DFT results

With PBEsol, we obtain for trigonal Al₆PAs₂Sb₃ [P3m1] (remark: doubtful) a m_e* of 0.36 mₑ.